Calculated properties

freestanding (112)-oriented tetragonal HfO2 (P42/nmc) thin film with a thickness of 8 cation layers, NH3 adsorbed on both surfaces at 3 per 36 Å² each, indexed to lattice parameters 3.6, 3.6 and 5.2 Å by r²SCAN+rVV10 (remark: not checked against measurements; the film left that phase as it relaxed, and what it became depends on the search) -> cation layer 1–2 spacing (surface layer = 1, avg. of both sides) 1.484 Å, cation layer 2–3 spacing (surface layer = 1, avg. of both sides) 2.095 Å, cation layer 3–4 spacing (surface layer = 1, avg. of both sides) 1.550 Å, cation layer 4–5 spacing (surface layer = 1, avg. of both sides) 2.065 Å